Simulation summary

## Mg3Cd4ZnO8 (space group Pmm2), neutral cadmium vacancy (V(Cd)) (site 2 of 3), 32 atoms/cell
AM05 results
remark: doubtful: the moment doesn't fit the electron count, so bands are partly filled on this k-mesh
net spin magnetization integrated over the cell: 1.75 μ_B
maximum local spin moment: 0.244 μ_B

## La2PtCuGe4 (space group Amm2)
DFT (r2SCAN) results
volume per atom: 20.7 Å³ per atom

## Sc6Ge2PS3 (space group P-1), I substituting for S (site 2 of 2), 1 in 9
DFT (r2SCAN) results
unit-cell edge length a: 3.805 angstrom
unit cell dimension b: 7.638 angstrom
c: 8.531 angstrom
average distance from the dopant site to its 6 nearest neighbors: 2.906 angstrom
relative change in mean atomic volume: 2.468 %

## Hf3Zr3TaN8 (space group R-3m), neutral hafnium vacancy (V(Hf)), pure-element reservoirs, 30-atom supercell
MACE-MPA-0 (machine-learned potential) results
formation energy: 3.53 eV

## ZnGa3Al12 (space group P4/mmm), neutral aluminum vacancy (V(Al)) (site 4 of 5), pure-element reservoirs, 32-atom supercell
SOGGA results
remark: doubtful: it includes the strain energy of another functional's geometry
formation energy: 0.49 eV

## MgCu2SnTe4 (space group P-42m), neutral tin vacancy (V(Sn)), 32 atoms/cell
DFT (r2SCAN) results
average outward movement of the atoms coordinating the defect site: -0.099 angstrom
maximum host-atom displacement: 0.154 angstrom

## CaRuO3 (calcium ruthenium trioxide) (space group R-3c)
PBEsol+DMFT results
theoretical band-gap energy: 0.00 eV
experiment: CaRuO3 (Pnma): band gap 0 eV (a metal, no gap)

## YCoSi (space group P4/nmm), Ti substituting for Y, 1 in 8
DFT (r2SCAN) results
unit-cell edge length a: 3.850 angstrom
c: 6.873 angstrom
average distance from the dopant site to its 8 nearest neighbors: 2.636 angstrom
relative change in mean atomic volume: -3.137 %